[r2SCAN] YRh3C (Pm-3m): number of 4d electrons per yttrium atom in filled states = 1.9, mean energy of the filled yttrium 4d states measured from the Fermi level = -3.26 eV, number of 4d electrons per rhodium atom in filled states = 8.1, mean energy of the filled rhodium 4d states measured from the Fermi level = -2.96 eV, number of 2p electrons per carbon atom in filled states = 3.1, mean energy of the filled carbon 2p states measured from the Fermi level = -5.94 eV
[r2SCAN] Co3Zn2Ga2 (R-3m): number of 4p electrons per gallium atom in filled states = 2.6, mean energy of the filled gallium 4p states measured from the Fermi level = -3.89 eV
[r2SCAN+rVV10] C9H10N4O2S (P-1): number of 2p electrons per nitrogen atom in filled states = 3.2, N 2p-band center vs. VBM (occupied states) = -6.33 eV, number of 3p electrons per sulfur atom in filled states = 4.4, S 3p-band center vs. VBM (occupied states) = -1.29 eV
[r2SCAN+rVV10] KGeAsTe3 (P2_1/m): number of 5p electrons per tellurium atom in filled states = 4.3, Te 5p-band center vs. VBM (occupied states) = -2.45 eV
[r2SCAN] La2NiPdSb2 (P-6m2): number of 4d electrons per palladium atom in filled states = 9.3, mean energy of the filled palladium 4d states measured from the Fermi level = -3.46 eV, number of 5s electrons per antimony atom in filled states = 1.5, mean energy of the filled antimony 5s states measured from the Fermi level = -9.96 eV, number of 5p electrons per antimony atom in filled states = 3.7, mean energy of the filled antimony 5p states measured from the Fermi level = -3.13 eV
[r2SCAN+rVV10] Hf2Te3 (P-1): number of 5d electrons per hafnium atom in filled states = 3.1, mean energy of the filled hafnium 5d states measured from the Fermi level = -3.15 eV, number of 5s electrons per tellurium atom in filled states = 1.7, mean energy of the filled tellurium 5s states measured from the Fermi level = -12.19 eV, number of 5p electrons per tellurium atom in filled states = 4.4, mean energy of the filled tellurium 5p states measured from the Fermi level = -3.86 eV
[r2SCAN+rVV10] PbYCuTe3 (Cmcm): number of 6s electrons per lead atom in filled states = 2.0, Pb 6s-band center vs. VBM (occupied states) = -8.12 eV, number of 6p electrons per lead atom in filled states = 1.6, number of 4d electrons per yttrium atom in filled states = 2.0, number of 3d electrons per copper atom in filled states = 9.8, Cu 3d-band center vs. VBM (occupied states) = -2.25 eV
[r2SCAN] CePtH (Cmcm): number of 1s electrons per hydrogen atom in filled states = 1.1, mean energy of the filled hydrogen 1s states measured from the Fermi level = -4.29 eV